{"formula": "Mo2AlN", "sg": "P63/mmc, No. 194", "case": "+2% biaxial (11-20) strain at constant perpendicular cell length", "xc": "r²SCAN+rVV10", "average DOS within approximately ±0.2 eV of the Fermi level [states/eV per atom]": 0.626}
{"formula": "Sn6SSe3Te2", "sg": "P3m1, No. 156", "xc": "PET-OMAD-S (machine-learned potential)", "Voigt–Reuss–Hill shear modulus [GPa]": 25.02, "polycrystalline Young's modulus (Hill) [GPa]": 64.06, "stiffness matrix element C11 [GPa]": 79.39, "stiffness matrix element C12 [GPa]": 25.38, "stiffness matrix element C13 [GPa]": 40.13, "stiffness matrix element C33 [GPa]": 67.49}